Calculated properties

We ran r2SCAN+rVV10 on F-43m TiPtGe(100) on Fdd2 Ba3P4(110) and found that its interface separation energy is 1.49 J m-2 and its minimum interfacial distance is 2.34 Å.
We ran r2SCAN+rVV10 on Re(0001) on Al2O3(0001) (corundum structure) (remark: this method failed a lab check: a work of adhesion's change between two substrates) and found that its work of interfacial separation per unit area is 1.16 J m-2, its W_adh (upper limit 2 × metal surface energy) is 1.16 J m-2 and its wetting angle θ is 130 °.
We ran r2SCAN+rVV10 on the NbO(100) [Pm-3m]/LuS(100) [Fm-3m] interface and found that its interface separation energy is 1.59 J m-2, its minimum interfacial distance is 2.47 Å and its Φ(film) − Φ(substrate) is 1.00 eV.
When the InP(110) [F-43m]/InGaP2(100) [P-4m2] [zincblende (110)] interface is calculated with r2SCAN+rVV10, the interface separation work (W_sep) is 1.83 J m-2, the minimum distance across the interface is 2.36 Å and the interfacial dipole step Δ_dip is -0.25 eV.
We ran r2SCAN+rVV10 on the HfO2(110) [Fm-3m]/CuGaO2(01-12) [R-3m] interface and found that its interface separation energy is 1.33 J m-2, its minimum interfacial distance is 1.85 Å and its interface dipole (ID) is -1.65 eV.
When P21 HfZrO4(001) [ferroelectric hafnia (100)] on P-3m1 SrZn2As2(0001) is calculated with r2SCAN+rVV10, the interface separation energy is 0.55 J m-2, the minimum interfacial distance is 2.09 Å and the interface dipole (ID) is -0.66 eV.
We ran r2SCAN+rVV10 on the PtIn2(111) [Fm-3m]/InSe(0001) [P-6m2] interface (remark: this method failed a lab check: work of separation) and found that its interface separation energy is 0.40 J m-2.
When the Tc(10-11) [P6_3/mmc]/BaCu4S3(010) [Cmcm] interface is calculated with r2SCAN+rVV10 (remark: this method failed a lab check: work of separation), the interface separation energy is 1.84 J m-2.
We ran r2SCAN+rVV10 on the CaSe(100) [Fm-3m]/MgF2(100) [P4_2/mnm] interface and found that its interface separation energy is 0.45 J m-2, its minimum interfacial distance is 2.29 Å and its interface dipole (ID) is -0.34 eV.
When TiN(001) on LaAlO3(11−20) (rhombohedral perovskite structure) is calculated with r2SCAN+rVV10 (remark: this method failed a lab check: a work of adhesion's change between two substrates), the work of interfacial separation per unit area is 1.14 J m-2, the W_adh (upper limit 2 × metal surface energy) is 1.14 J m-2 and the wetting angle θ is 111 °.
We ran r2SCAN+rVV10 on Cu3Au(111)/Ga2O3(100) (β-gallia structure) (remark: this method failed a lab check: a work of adhesion's change between two substrates) and found that its work of interfacial separation per unit area is 0.69 J m-2, its W_adh (upper limit 2 × metal surface energy) is 0.69 J m-2 and its wetting angle θ is 125 °.
We ran r2SCAN+rVV10 on Pnma Co2Si(101) on C2/m MgMoO4(110) (remark: this method failed a lab check: work of separation) and found that its interface separation energy is 1.16 J m-2.
When the Cu3Ge(001) [Pmmn]/LaZn5(10-10) [P6/mmm] interface is calculated with r2SCAN+rVV10, the interface separation energy is 2.90 J m-2, the minimum interfacial distance is 2.41 Å and the Φ(film) − Φ(substrate) is 0.63 eV.
When Cr(110)/Na2O(111) (antifluorite type) is calculated with r2SCAN+rVV10 (remark: this method failed a lab check: a work of adhesion's change between two substrates), the work of interfacial separation per unit area is 0.54 J m-2, the W_adh (upper limit 2 × metal surface energy) is 0.54 J m-2 and the wetting angle θ is 146 °.
When the Co(100) [Fm-3m]/ZnS(100) [F-43m] interface is calculated with r2SCAN+rVV10 (remark: this method failed a lab check: work of separation), the interface separation energy is 2.06 J m-2.
When the TiSi2(010) [Fddd]/Ba3As2O8(0001) [R-3m] interface is calculated with r2SCAN+rVV10 (remark: this method failed a lab check: work of separation), the interface separation energy is 0.54 J m-2.
We ran r2SCAN+rVV10 on Fm-3m NiSi2(111) on R-3m Bi(0001) and found that its interface separation energy is 0.72 J m-2, its minimum interfacial distance is 2.77 Å and its Φ(film) − Φ(substrate) is 0.72 eV.
We ran r2SCAN+rVV10 on Fd-3m YIr2(111) on I4/mcm Zr2Ni(110) and found that its interface separation energy is 5.11 J m-2, its minimum interfacial distance is 2.51 Å and its Φ(film) − Φ(substrate) is -0.07 eV.
When Pm-3m ZrRu(110) on P212121 BaGeO3(001) is calculated with r2SCAN+rVV10 (remark: this method failed a lab check: work of separation), the interface separation energy is 1.44 J m-2.
When the MgB9N(0001) [R-3m]/LaAlO3(0001) [R-3c] interface is calculated with r2SCAN+rVV10, the interface separation energy is 1.54 J m-2, the minimum interfacial distance is 1.40 Å and the interface dipole (ID) is 0.61 eV.
We ran r2SCAN+rVV10 on the Nb4O5(100) [P4_2/nmc]/Zr9S2(110) [I4_1/amd] interface and found that its interface separation energy is 3.79 J m-2, its minimum interfacial distance is 2.10 Å and its Φ(film) − Φ(substrate) is 0.91 eV.
We ran r2SCAN+rVV10 on the Ni3Sn4(001) [C2/m]/HfO2(100) [P4_2/nmc] interface (remark: this method failed a lab check: work of separation) and found that its interface separation energy is 0.93 J m-2.
We ran r2SCAN+rVV10 on the K2Te(110) [Fm-3m]/Si3Ge(112) [P-4m2] [diamond structure (110)] interface and found that its interface separation energy is 0.70 J m-2, its minimum interfacial distance is 2.60 Å and its interface dipole (ID) is -2.39 eV.
We ran r2SCAN+rVV10 on the AuSn4(010) [Ccce]/ScB2(10-11) [P6/mmm] interface and found that its interface separation energy is 1.74 J m-2, its minimum interfacial distance is 2.34 Å and its Φ(film) − Φ(substrate) is 0.53 eV.
When Fm-3m YSe(100) on P4/mmm TiAlN2(001) [rock salt (100)] is calculated with r2SCAN+rVV10, the interface separation energy is 1.32 J m-2, the minimum interfacial distance is 2.60 Å and the Φ(film) − Φ(substrate) is 0.96 eV.
When the LaCuO2(01-12) [R-3m]/HgCdO2(11-1) [C2/m] interface is calculated with r2SCAN+rVV10, the interface separation energy is 0.86 J m-2, the minimum interfacial distance is 2.32 Å and the interface dipole (ID) is -0.14 eV.
We ran r2SCAN+rVV10 on I4/mmm Pt2Si(100) on Fm-3m GeTe(100) (remark: this method failed a lab check: work of separation) and found that its interface separation energy is 1.42 J m-2.
We ran r2SCAN+rVV10 on Pnma P2O5(100) on R3m BaTiO3(11-20) and found that its interface separation energy is 1.30 J m-2, its minimum interfacial distance is 1.50 Å and its interface dipole (ID) is 1.71 eV.
When the Pr2O2Te(103) [I4/mmm]/Mg2Ge(111) [Fm-3m] interface is calculated with r2SCAN+rVV10, the interface separation energy is 0.95 J m-2, the minimum interfacial distance is 1.96 Å and the interface dipole (ID) is -0.34 eV.
We ran r2SCAN+rVV10 on the Cu2ZnSnS4(100) [I-4]/SrTiO3(100) [Pm-3m] interface and found that its interface separation energy is 0.46 J m-2, its minimum interfacial distance is 1.67 Å and its interface dipole (ID) is 0.94 eV.
We ran r2SCAN+rVV10 on Al(001) on YF3(111) (β-YF3 structure) (remark: this method failed a lab check: a work of adhesion's change between two substrates) and found that its work of interfacial separation per unit area is 0.44 J m-2, its W_adh (upper limit 2 × metal surface energy) is 0.44 J m-2 and its wetting angle θ is 130 °.
When P21/c As2S3(010) on I-42m Cu2ZnSiTe4(110) is calculated with r2SCAN+rVV10, the interface separation energy is 0.39 J m-2, the minimum interfacial distance is 2.28 Å and the interface dipole (ID) is -0.42 eV.